Calculated properties

r²SCAN run on AgSnBi2Te4 (space group P2/m), at 8 GPa finished: longest distance from Bi to its first shell of neighbours = 3.115 Å, change in volume = -11.75 %
HSE run on SnCdZn5O8 (space group Immm, No. 71) finished: lattice constant a = 6.133 Å, lattice constant b = 6.304 Å, lattice constant c = 8.773 Å, density = 6.717 g/cm³, mean distance to the nearest neighbour = 2.118 Å
DFT-LDA run on cubic potassium tantalum oxide, (110) plane strained biaxially by -1% finished: calculated band gap = 1.94 eV [lab value: KTaO3 (Pm-3m): band gap 3.6 eV (n-type)]
PET-OMat-S (machine-learned potential) run on NbLi3S3Se (space group R3m, No. 160) finished: elastic constant C44 = 10.92 GPa, Poisson's ratio (Hill average) = 0.248, longitudinal speed of sound in a polycrystal = 3.089 km/s, transverse speed of sound in a polycrystal = 1.787 km/s, elastic Debye temperature = 192.1 K
MACE-MPA-0 (machine-learned potential) run on Sn2AuNi3Sb (space group Cm, No. 8) finished: lowest optical phonon at the zone centre (negative if imaginary) = 60.52 cm⁻¹
PBEsol+D3 run on carbon dioxide-III (space group Cmce, No. 64), pressurized to 2 GPa finished: hole mass (harmonic mean over directions) = 2.268 m_e
r²SCAN run on CrGeAl2 (space group I4/mmm), at 20 GPa finished: volume = 12.8 Å³ per atom
GGA-PBEsol run on Pb2Y2ZnW2O12 (space group R-3), +1% biaxial strain in the (0001) plane finished: volume = 12.6 Å³ per atom
DFT-LDA run on cesium cobalt trichloride (space group P63/mmc, No. 194) finished: calculated band gap = 0.00 eV
r2SCAN+rVV10 run on Al3PBi2 (space group P4/mmm, No. 123) finished: density of states within about 0.2 eV of the Fermi level = 0.432 states/eV per atom
SG4 run on ordered SrHf0.5Ti0.5O3 (space group I4/m, No. 87) (remark: doubtful) finished: mean electron mass = 0.73 electron masses
r²SCAN run on Fe2Rh5Cu (space group I4/mmm) finished: volume = 13.3 Å³ per atom
v2-sregTM run on Mg4BeTe5 (space group I-4, No. 82) finished: calculated band gap = 2.73 eV
rigid-ion Morse (force field) run on scandium(III) oxide (space group R-3c, No. 167) finished: energy relative to the Pbca structure = -29.33 meV/atom
DFT-LDA run on Al2Co2RuFeTi2 (space group P-4m2, No. 115) (remark: doubtful: it includes the strain energy of another functional's geometry) finished: energy of formation = -0.70 eV per atom
GGA-PBEsol run on C8H9NO (space group P-1) finished: calculated smallest direct gap = 3.423 eV
GGA-PBEsol run on Sn4GeTe5 (space group I4/mmm) finished: volume = 30.1 Å³ per atom
DD-r2SCANH run on In2F3 (space group C2/m, No. 12), (001) plane strained biaxially by +1.5% finished: calculated band gap = 2.87 eV
PET-OMAD-S+D3(BJ) (machine-learned potential) run on C4H6Cl10Si4 (space group P-1, No. 2), pressurized to 4 GPa (remark: without LO-TO splitting) finished: top optical phonon = 3020 cm⁻¹
r²SCAN run on Si2ZrGeO8 (space group I-42m, No. 121) finished: volume = 10.0 Å³ per atom
r2SCAN0 run on BiSn2SbS5 (space group Cmc21, No. 36), in the Sn2BiSbSe5 lattice finished: calculated band gap = 1.56 eV
rVV10 run on C10H6Ga2F4N4 (space group C2/m, No. 12) finished: bulk modulus = 15 GPa
MACE-MPA-0 (machine-learned potential) run on ZnCu2Ca2O2S2 (space group I4/mmm, No. 139) finished: energy of formation = -1.47 eV per atom
r²SCAN run on FePdSe4 (space group P21/c) finished: density of states within about 0.4 eV of the Fermi level = 0.620 states/eV per atom
MACE-MPA-0 (machine-learned potential) run on ordered Hf0.25Zr0.75Zn2 (space group P3m1, No. 156) finished: energy of formation = -0.27 eV per atom
r²SCAN run on AlCsS2 (space group C2/c, No. 15), -2.25% axial strain in the [010] direction finished: mean electron mass = 0.34 electron masses
DFT-LDA run on PbAt2 (space group P63mc, No. 186) finished: mean electron mass = 0.19 electron masses
MACE-MPA-0 (machine-learned potential) run on Ga6NiSr (space group P4/mmm, No. 123) finished: bulk modulus = 61 GPa
WC run on CuAl2-type iron digermanide, +1.5% axial strain in the [001] direction finished: net moment = 0.40 μB per atom
r²SCAN run on MgLiCuSiSTe3 (space group P1) finished: median energy of the optical transitions = 4.991 eV
OFR2 run on ZrAgPb (space group I4/mmm) finished: density of states within about 0.2 eV of the Fermi level = 0.349 states/eV per atom
rev-vdW-DF2 run on VPt3Se6Te2 (space group P3m1), +2% uniaxial strain along [11-20] finished: spin polarisation near the Fermi level = 45.88 %, largest spin moment on one atom = 1.688 μB, energy relative to the unstrained cell = 2.306 meV/atom, uniaxial stress, positive in tension = 1.808 GPa